1. Li2RhPtGa4 (R-3m): r2SCAN+rVV10 N(E) within ~0.4 eV of EF 0.307 states/eV per atom